Calculated properties

r2SCAN gives the F-43m ZnSe host with nitrogen incorporated at 3.12% of the selenium lattice positions (6.9×10²⁰ cm⁻³) (neutral dopants arranged periodically, cell fixed to the undoped r2SCAN cell) (remark: not checked against measurements) a change in Fermi level penetration into the valence band caused by the spin–orbit interaction (undoped host, rigid-band model, matched hole concentration) of 0.086 eV. r2SCAN predicts that Mg-doped Ge (Fd-3m, 6.8×10²⁰ cm⁻³, 1.56 at.% substitutional Mg) (periodic array of neutral dopants, at the undoped r2SCAN lattice, conduction band edge taken at L) (remark: not checked against measurements) has a change in Fermi level penetration into the valence band caused by the spin–orbit interaction (undoped host, rigid-band model, matched hole concentration) of 0.092 eV. r2SCAN predicts that C-substituted cubic BN (F-43m) ([C] = 2.7×10²¹ cm⁻³, 3.12% of N sites) (neutral dopant in a -43m configuration, repeated periodically, cell clamped at the dopant-free r2SCAN lattice) (remark: not checked against measurements; another form is close in energy, and other methods may prefer it) has a change in Fermi level penetration into the valence band caused by the spin–orbit interaction (undoped host, rigid-band model, matched hole concentration) of 0.007 eV. r2SCAN gives S-substituted cubic BN (F-43m) ([S] = 2.7×10²¹ cm⁻³, 3.12% of N sites) (neutral dopants arranged periodically, cell fixed to the undoped r2SCAN cell) (remark: not checked against measurements) a SOC correction to EF − EC in a rigid-band model of the pristine host at equal electron density of 0.000 eV. r2SCAN gives Sb_Sn-doped Zn2SnO4 (P4122) at 25% site fraction, 3.1×10²¹ Sb/cm³ (neutral dopants arranged periodically, cell fixed to the undoped r2SCAN cell) (remark: not checked against measurements) a SOC correction to EF − EC in a rigid-band model of the pristine host at equal electron density of -0.001 eV. r2SCAN predicts that SiGe (F-43m) with V on 6.25% of the Ge sites (1.5×10²¹ cm⁻³) (ordered alloy, periodic array of neutral dopants, at the undoped r2SCAN lattice) (remark: not checked against measurements) has a change in Fermi level penetration into the valence band caused by the spin–orbit interaction (undoped host, rigid-band model, matched hole concentration) of 0.056 eV. r2SCAN on r2SCAN+rVV10 geometries gives γ-InSe (R3m) with Cl on 6.25% of the Se sites (1.1×10²¹ cm⁻³) (bulk layered crystal, periodic array of neutral dopants, site beside 3 In (in its layer's upper half, along z), at the undoped r2SCAN+rVV10 lattice) (remark: not checked against measurements) a SOC correction to EF − EC in a rigid-band model of the pristine host at equal electron density of -0.006 eV.